Relaxed structures from a DFT study of WO2Cl2 adsorbed on Si-terminated tetragonal WSi2(112) precovered with 12.9 O per nm²

They can include metastable forms and reference structures, such as a clean host or a free molecule. Learned potentials proposed many of the starting structures, and made any amorphous part.

A slab (Cl2O18Si60W25), relaxed in rev-vdW-DF2 with the first 48 atoms held:
105
Lattice="12.8777 0 0 -3.2607 9.6582 0 0 0 27.5" pbc="T T F"
Si 3.079 3.092 6
Si 9.518 3.092 6
Si -0.154 6.311 6
Si 6.285 6.311 6
Si 3.051 9.531 6
Si 9.49 9.531 6
Si 5.51 2.3 6.67
Si 11.949 2.3 6.67
Si 2.276 5.519 6.67
Si 8.715 5.519 6.67
Si -0.957 8.739 6.67
Si 5.482 8.739 6.67
W 1.479 1.485 7.322
W 7.918 1.485 7.322
W 4.685 4.705 7.322
W 11.124 4.705 7.322
W 1.451 7.924 7.322
W 7.89 7.924 7.322
Si 3.887 0.671 7.973
Si 10.326 0.671 7.973
Si 0.654 3.89 7.973
Si 7.093 3.89 7.973
Si 3.86 7.109 7.973
Si 10.299 7.109 7.973
Si 3.085 3.098 8.643
Si 9.524 3.098 8.643
Si -0.148 6.317 8.643
Si 6.29 6.317 8.643
Si 3.057 9.537 8.643
Si 9.496 9.537 8.643
W 5.493 2.283 9.294
W 11.932 2.283 9.294
W 2.26 5.503 9.294
W 8.699 5.503 9.294
W -0.973 8.722 9.294
W 5.465 8.722 9.294
Si 1.462 1.468 9.946
Si 7.901 1.468 9.946
Si 4.668 4.688 9.946
Si 11.107 4.688 9.946
Si 1.435 7.907 9.946
Si 7.874 7.907 9.946
Si 3.893 0.676 10.616
Si 10.332 0.676 10.616
Si 0.66 3.896 10.616
Si 7.099 3.896 10.616
Si 3.866 7.115 10.616
Si 10.304 7.115 10.616
W 3.066 3.106 11.225
W 9.532 3.096 11.195
W -0.146 6.301 11.214
W 6.301 6.302 11.191
W 3.055 9.531 11.191
W 9.484 9.557 11.236
Si 2.171 5.482 11.984
Si 8.684 5.529 12.014
Si 5.436 8.708 12
Si -0.976 8.818 12.039
Si 5.497 2.342 12.064
Si 11.873 2.22 12.207
Si 8.051 1.534 12.54
Si 4.793 4.734 12.536
Si 11.246 4.725 12.519
Si 1.545 7.926 12.522
Si 8.002 7.935 12.559
Si 1.638 1.611 12.698
W 3.852 7.04 13.133
W 10.383 7.127 13.086
W 4.043 0.626 13.156
W 7.15 3.883 13.198
W 10.262 0.571 13.26
W 0.578 3.89 13.599
O 6.015 0.409 14.42
Si 2.819 5.161 14.411
O 9.009 3.927 14.522
O 5.639 7.046 14.54
O -0.688 7.054 14.56
O 3.861 3.899 14.652
Si -2.766 8.938 14.709
Si 9.548 5.522 14.798
O 12.295 0.52 14.921
Si 6.645 1.914 14.948
Si 9.378 2.294 14.904
Si -0.026 8.643 14.921
O 6.474 4.655 14.975
Si 2.829 8.463 15.019
Si 3.998 2.3 15.073
Si -0.972 5.485 15.125
O 6.424 9.451 15.106
Si -0.672 2.176 15.195
Si 6.73 6.125 15.553
O 8.363 6.216 15.732
Si 5.549 8.256 15.736
O -1.453 9.188 15.689
O 8.042 1.869 15.813
O 10.711 2.494 15.842
O 1.342 8.302 15.82
O 5.413 2.309 15.952
W 0.988 3.999 16.166
O 4.023 8.589 16.191
O 0.094 2.472 16.691
O -0.302 5.287 16.668
Cl 2.69 5.562 16.782
O 6.264 7.161 16.784
Cl 2.788 2.352 16.899

A slab (Cl2O18Si60W25), relaxed in rev-vdW-DF2 with the first 48 atoms held:
105
Lattice="12.8777 0 0 -3.2607 9.6582 0 0 0 27.5" pbc="T T F"
Si 3.079 3.092 6
Si 9.518 3.092 6
Si -0.154 6.311 6
Si 6.285 6.311 6
Si 3.051 9.531 6
Si 9.49 9.531 6
Si 5.51 2.3 6.67
Si 11.949 2.3 6.67
Si 2.276 5.519 6.67
Si 8.715 5.519 6.67
Si -0.957 8.739 6.67
Si 5.482 8.739 6.67
W 1.479 1.485 7.322
W 7.918 1.485 7.322
W 4.685 4.705 7.322
W 11.124 4.705 7.322
W 1.451 7.924 7.322
W 7.89 7.924 7.322
Si 3.887 0.671 7.973
Si 10.326 0.671 7.973
Si 0.654 3.89 7.973
Si 7.093 3.89 7.973
Si 3.86 7.109 7.973
Si 10.299 7.109 7.973
Si 3.085 3.098 8.643
Si 9.524 3.098 8.643
Si -0.148 6.317 8.643
Si 6.29 6.317 8.643
Si 3.057 9.537 8.643
Si 9.496 9.537 8.643
W 5.493 2.283 9.294
W 11.932 2.283 9.294
W 2.26 5.503 9.294
W 8.699 5.503 9.294
W -0.973 8.722 9.294
W 5.465 8.722 9.294
Si 1.462 1.468 9.946
Si 7.901 1.468 9.946
Si 4.668 4.688 9.946
Si 11.107 4.688 9.946
Si 1.435 7.907 9.946
Si 7.874 7.907 9.946
Si 3.893 0.676 10.616
Si 10.332 0.676 10.616
Si 0.66 3.896 10.616
Si 7.099 3.896 10.616
Si 3.866 7.115 10.616
Si 10.304 7.115 10.616
W 3.102 3.123 11.249
W 9.522 3.08 11.185
W -0.16 6.329 11.188
W 6.28 6.326 11.225
W 3.07 9.522 11.185
W 9.494 9.536 11.209
Si 5.53 2.304 12.014
Si 2.143 5.48 12.022
Si 8.707 5.564 12.029
Si 11.85 2.221 12.056
Si 5.383 8.657 12.093
Si -0.989 8.832 12.069
Si 8.062 1.481 12.542
Si 4.901 4.65 12.498
Si 11.174 4.762 12.538
Si 1.568 7.957 12.549
Si 8.042 7.949 12.601
Si 1.651 1.595 12.676
W 7.246 3.848 13.142
W 10.405 7.121 13.147
W 10.322 0.548 13.242
W 4.043 0.683 13.175
W 0.517 3.871 13.18
W 3.783 6.96 13.278
O 6.014 0.633 14.447
O 9.173 3.85 14.471
O -0.514 7.079 14.551
Si -0.711 2.242 14.67
O 3.181 5.833 14.737
Si 5.626 8.588 14.687
O 12.355 0.55 14.75
Si 6.946 5.647 14.773
Si 9.69 5.452 14.938
Si 0.062 8.666 14.949
Si 6.67 2.18 14.981
Si 9.506 2.233 14.98
O 5.933 6.933 14.969
Si 2.915 8.694 14.976
Si -2.821 8.806 15.02
Si 3.905 2.312 15.105
Si 2.024 4.632 15.05
Si -0.368 5.441 15.068
O 8.26 5.889 15.747
O -1.341 9.206 15.725
O 10.946 2.454 15.834
O 2.926 3.425 15.781
O 1.491 8.434 15.838
O 4.369 8.806 15.807
O 8.081 1.97 15.86
O 5.33 2.539 15.927
O 11.043 5.27 15.887
O 0.926 5.327 16.125
O 9.278 8.417 16.586
Cl 6.511 9.544 18.046
W 8.717 9.202 18.1
Cl 0.172 1.473 18.42
O 9.063 8.185 19.413

A slab (Cl2O18Si60W25), relaxed in rev-vdW-DF2 with the first 48 atoms held:
105
Lattice="12.8777 0 0 -3.2607 9.6582 0 0 0 27.5" pbc="T T F"
Si 3.079 3.092 6
Si 9.518 3.092 6
Si -0.154 6.311 6
Si 6.285 6.311 6
Si 3.051 9.531 6
Si 9.49 9.531 6
Si 5.51 2.3 6.67
Si 11.949 2.3 6.67
Si 2.276 5.519 6.67
Si 8.715 5.519 6.67
Si -0.957 8.739 6.67
Si 5.482 8.739 6.67
W 1.479 1.485 7.322
W 7.918 1.485 7.322
W 4.685 4.705 7.322
W 11.124 4.705 7.322
W 1.451 7.924 7.322
W 7.89 7.924 7.322
Si 3.887 0.671 7.973
Si 10.326 0.671 7.973
Si 0.654 3.89 7.973
Si 7.093 3.89 7.973
Si 3.86 7.109 7.973
Si 10.299 7.109 7.973
Si 3.085 3.098 8.643
Si 9.524 3.098 8.643
Si -0.148 6.317 8.643
Si 6.29 6.317 8.643
Si 3.057 9.537 8.643
Si 9.496 9.537 8.643
W 5.493 2.283 9.294
W 11.932 2.283 9.294
W 2.26 5.503 9.294
W 8.699 5.503 9.294
W -0.973 8.722 9.294
W 5.465 8.722 9.294
Si 1.462 1.468 9.946
Si 7.901 1.468 9.946
Si 4.668 4.688 9.946
Si 11.107 4.688 9.946
Si 1.435 7.907 9.946
Si 7.874 7.907 9.946
Si 3.893 0.676 10.616
Si 10.332 0.676 10.616
Si 0.66 3.896 10.616
Si 7.099 3.896 10.616
Si 3.866 7.115 10.616
Si 10.304 7.115 10.616
W 9.523 3.08 11.185
W -0.161 6.329 11.186
W 6.281 6.323 11.225
W 3.069 9.523 11.186
W 9.493 9.535 11.21
W 3.103 3.122 11.25
Si 5.528 2.305 12.018
Si 2.142 5.48 12.024
Si 8.703 5.567 12.023
Si 11.853 2.219 12.063
Si 5.385 8.658 12.083
Si -0.989 8.83 12.068
Si 8.059 1.482 12.54
Si 4.897 4.654 12.498
Si 11.183 4.759 12.528
Si 1.565 7.958 12.551
Si 8.037 7.952 12.601
Si 1.651 1.591 12.678
W 7.25 3.853 13.148
W 10.398 7.121 13.146
W 10.319 0.551 13.242
W 4.039 0.683 13.181
W 0.523 3.865 13.183
W 3.783 6.966 13.272
O 6.012 0.633 14.453
O 9.157 3.846 14.485
O -0.515 7.083 14.539
Si -0.699 2.232 14.695
O 3.194 5.838 14.739
Si 5.618 8.604 14.666
O 12.351 0.539 14.768
Si 6.947 5.649 14.758
Si 9.704 5.431 14.894
O 5.96 6.947 14.936
Si 6.672 2.176 14.985
Si 9.51 2.221 14.994
Si 2.034 4.639 15.049
Si -0.352 5.447 15.045
Si 0.049 8.671 14.959
Si 2.91 8.691 14.977
Si -2.833 8.801 15.032
Si 3.908 2.315 15.111
O -1.358 9.179 15.75
O 10.946 2.47 15.834
O 2.936 3.436 15.783
O 8.265 5.875 15.817
O 1.485 8.433 15.839
O 4.372 8.796 15.802
O 8.08 1.967 15.866
O 5.335 2.543 15.93
O 11.049 5.276 15.859
O 0.932 5.343 16.114
O 9.206 8.282 16.498
W 8.54 7.302 17.853
Cl 6.314 7.09 17.99
Cl 9.644 5.487 18.541
O 8.809 8.309 19.19

A slab (Cl2O18Si60W25), relaxed in rev-vdW-DF2 with the first 48 atoms held:
105
Lattice="12.8777 0 0 -3.2607 9.6582 0 0 0 27.5" pbc="T T F"
Si 3.079 3.092 6
Si 9.518 3.092 6
Si -0.154 6.311 6
Si 6.285 6.311 6
Si 3.051 9.531 6
Si 9.49 9.531 6
Si 5.51 2.3 6.67
Si 11.949 2.3 6.67
Si 2.276 5.519 6.67
Si 8.715 5.519 6.67
Si -0.957 8.739 6.67
Si 5.482 8.739 6.67
W 1.479 1.485 7.322
W 7.918 1.485 7.322
W 4.685 4.705 7.322
W 11.124 4.705 7.322
W 1.451 7.924 7.322
W 7.89 7.924 7.322
Si 3.887 0.671 7.973
Si 10.326 0.671 7.973
Si 0.654 3.89 7.973
Si 7.093 3.89 7.973
Si 3.86 7.109 7.973
Si 10.299 7.109 7.973
Si 3.085 3.098 8.643
Si 9.524 3.098 8.643
Si -0.148 6.317 8.643
Si 6.29 6.317 8.643
Si 3.057 9.537 8.643
Si 9.496 9.537 8.643
W 5.493 2.283 9.294
W 11.932 2.283 9.294
W 2.26 5.503 9.294
W 8.699 5.503 9.294
W -0.973 8.722 9.294
W 5.465 8.722 9.294
Si 1.462 1.468 9.946
Si 7.901 1.468 9.946
Si 4.668 4.688 9.946
Si 11.107 4.688 9.946
Si 1.435 7.907 9.946
Si 7.874 7.907 9.946
Si 3.893 0.676 10.616
Si 10.332 0.676 10.616
Si 0.66 3.896 10.616
Si 7.099 3.896 10.616
Si 3.866 7.115 10.616
Si 10.304 7.115 10.616
W 9.523 3.08 11.185
W -0.161 6.329 11.186
W 6.281 6.323 11.225
W 3.069 9.523 11.186
W 9.493 9.535 11.209
W 3.103 3.122 11.251
Si 5.528 2.304 12.018
Si 2.142 5.48 12.023
Si 8.703 5.567 12.023
Si 11.853 2.219 12.063
Si 5.384 8.658 12.084
Si -0.989 8.831 12.068
Si 8.06 1.483 12.54
Si 4.898 4.653 12.498
Si 11.183 4.759 12.529
Si 1.564 7.959 12.551
Si 8.037 7.952 12.601
Si 1.651 1.592 12.678
W 7.251 3.853 13.149
W 10.398 7.121 13.146
W 10.319 0.552 13.242
W 4.039 0.683 13.181
W 0.523 3.866 13.182
W 3.781 6.966 13.273
O 6.012 0.633 14.453
O 9.158 3.846 14.486
O -0.515 7.083 14.539
Si -0.699 2.232 14.694
O 3.195 5.837 14.738
Si 5.619 8.603 14.666
O 12.352 0.54 14.766
Si 6.95 5.649 14.76
Si 9.706 5.431 14.896
O 5.964 6.948 14.94
Si 6.672 2.176 14.985
Si 9.51 2.221 14.994
Si 2.034 4.638 15.049
Si -0.351 5.447 15.046
Si 0.049 8.671 14.959
Si 2.91 8.691 14.977
Si -2.833 8.802 15.03
Si 3.908 2.315 15.111
O -1.358 9.18 15.749
O 10.947 2.47 15.835
O 2.936 3.436 15.784
O 8.268 5.873 15.82
O 1.485 8.433 15.839
O 4.373 8.795 15.801
O 8.08 1.966 15.866
O 5.335 2.542 15.931
O 11.05 5.276 15.86
O 0.934 5.344 16.115
O 9.205 8.286 16.497
W 8.541 7.314 17.857
Cl 6.316 7.08 17.994
Cl 9.66 5.511 18.553
O 8.798 8.332 19.189

A slab (Cl2O18Si60W25), relaxed in rev-vdW-DF2 with the first 48 atoms held:
105
Lattice="12.8777 0 0 -3.2607 9.6582 0 0 0 27.5" pbc="T T F"
Si 3.079 3.092 6
Si 9.518 3.092 6
Si -0.154 6.311 6
Si 6.285 6.311 6
Si 3.051 9.531 6
Si 9.49 9.531 6
Si 5.51 2.3 6.67
Si 11.949 2.3 6.67
Si 2.276 5.519 6.67
Si 8.715 5.519 6.67
Si -0.957 8.739 6.67
Si 5.482 8.739 6.67
W 1.479 1.485 7.322
W 7.918 1.485 7.322
W 4.685 4.705 7.322
W 11.124 4.705 7.322
W 1.451 7.924 7.322
W 7.89 7.924 7.322
Si 3.887 0.671 7.973
Si 10.326 0.671 7.973
Si 0.654 3.89 7.973
Si 7.093 3.89 7.973
Si 3.86 7.109 7.973
Si 10.299 7.109 7.973
Si 3.085 3.098 8.643
Si 9.524 3.098 8.643
Si -0.148 6.317 8.643
Si 6.29 6.317 8.643
Si 3.057 9.537 8.643
Si 9.496 9.537 8.643
W 5.493 2.283 9.294
W 11.932 2.283 9.294
W 2.26 5.503 9.294
W 8.699 5.503 9.294
W -0.973 8.722 9.294
W 5.465 8.722 9.294
Si 1.462 1.468 9.946
Si 7.901 1.468 9.946
Si 4.668 4.688 9.946
Si 11.107 4.688 9.946
Si 1.435 7.907 9.946
Si 7.874 7.907 9.946
Si 3.893 0.676 10.616
Si 10.332 0.676 10.616
Si 0.66 3.896 10.616
Si 7.099 3.896 10.616
Si 3.866 7.115 10.616
Si 10.304 7.115 10.616
W 9.522 3.08 11.187
W -0.159 6.325 11.189
W 6.277 6.326 11.225
W 3.069 9.523 11.185
W 9.496 9.537 11.219
W 3.1 3.121 11.251
Si 5.527 2.301 12.017
Si 2.142 5.481 12.036
Si 8.702 5.56 12.018
Si 11.851 2.214 12.067
Si 5.379 8.662 12.094
Si -0.963 8.816 12.052
Si 8.056 1.484 12.545
Si 4.894 4.648 12.497
Si 11.176 4.75 12.535
Si 8.024 7.949 12.585
Si 1.573 7.955 12.556
Si 1.645 1.591 12.663
W 7.238 3.851 13.14
W 10.409 7.118 13.126
W 4.042 0.679 13.181
W 0.511 3.871 13.186
W 10.313 0.553 13.251
W 3.794 6.963 13.282
O 6.007 0.636 14.451
O 9.148 3.868 14.481
O -0.528 7.097 14.563
Si -0.736 2.262 14.7
O 3.184 5.832 14.742
Si 5.619 8.607 14.704
Si -2.72 8.96 14.707
O 12.287 0.536 14.823
Si 6.918 5.663 14.75
Si 9.673 5.471 14.921
O 5.87 6.929 14.924
Si 6.658 2.185 14.984
Si 9.489 2.249 14.994
Si 0.067 8.67 14.981
Si 2.922 8.699 14.991
Si 3.895 2.311 15.112
Si 2.022 4.641 15.051
Si -0.377 5.459 15.07
O 8.244 5.965 15.691
O -1.401 9.266 15.662
O 10.922 2.497 15.84
O 2.911 3.423 15.775
O 1.498 8.432 15.847
O 4.372 8.829 15.823
O 8.065 1.983 15.862
O 5.319 2.548 15.925
O 11.019 5.296 15.889
O 0.922 5.337 16.117
O -0.577 7.334 17.804
Cl 9.26 6.638 18.721
Cl -0.66 4.233 18.895
W -1.39 6.362 18.958
O -0.967 6.997 20.484
